Simulation summary

Calculations on bare m-HfO2(-111) with adsorbed W(CO)6 (coverage 0.76 × 10¹⁴ cm⁻², molecular state) with r2SCAN+rVV10 (remark: not checked against measurements) yield an adsorption energy (negative if bound) of -1.52 eV.